Computed values

Compound	Symmetry	System	Functional	Remark	Result
Ti6BN3	P21/m	(10-1) surface	r2SCAN	-	surface energy σ 2.30 J/m2
CdC2O2N2H6I2(10-1) surface	P-1	-	r²SCAN+rVV10	-	surface energy σ 0.24 J/m2
CuCoZr	Cmcm	-	r2SCAN	-	incompressibility 165 GPa
IrNd2La	Pnma	-	r²SCAN+rVV10	-	elongation of the equilibrium crystal habit 1.14; degree of flatness of the equilibrium particle shape 1.059; relative area of the most exposed facet family in the Wulff construction 17 %; weighted surface energy of the Wulff shape 1.08 J/m2; formation energy of a 5-nanometer particle -0.241 eV/atom; equilibrium morphology sphericity 0.97
MgHg2CdTe4	I-42m	-	r²SCAN+rVV10	-	formation energy per atom -0.46 eV/atom
GaYO3	R-3	-	the study of doping limits (r²SCAN, against HSE06's band edges)	-	E_CBM − E_pin for n-type doping 1.87 eV
Mg7Ge(CO3)8	R-3	no spin	r²SCAN+U	-	formation energy per atom -2.16 eV/atom
CrV(110) surface	Pm-3m	-	r2SCAN	-	WF 4.55 eV
WCs2F7	Pnma	-	r²SCAN+U	-	ρ 4.77 g cm⁻³; ΔE vs. competing phases -30 meV per atom
PbRb2O3	Cmc2_1	-	r²SCAN+rVV10	-	shear modulus μ 18 GPa; elastic modulus (E) 48 GPa
BiSb3Se6	R3m	-	r2SCAN	-	cell volume per atom 28.9 Å³ per atom
Zn2NI	Pnma	-	HSE06	-	calculated band-gap energy 3.00 eV
nickelous sulfate (NiSO4)	Cmcm	-	r2SCAN	-	calculated band-gap energy 2.69 eV
SrGeTeO6(0001) surface	P312	-	band alignment (HSE06, as a correction to r²SCAN)	about 2.9 eV less on a face of like energy	electron barrier height Φe from cubic SiC calculated with HSE06 3.96 eV
NaAsO2NH	R-3	-	r2SCAN	-	magnetic moment 0.00 Bohr magnetons per atom
Si3C	P-4m2	-	r2SCAN	-	elongation of the equilibrium crystal habit 1.03; degree of flatness of the equilibrium particle shape 1; relative area of the most exposed facet family in the Wulff construction 95 %; weighted surface energy of the Wulff shape 0.777 J/m2; formation energy of a 5-nanometer particle 0.361 eV/atom; equilibrium morphology sphericity 0.87